Simulation summary

Crystal; Symmetry; Theory; Remark; Top optical phonon [cm-1]
CaMn2O3; Cmmm; CHGNet 0.3.0 (machine-learned potential); without LO-TO splitting; 474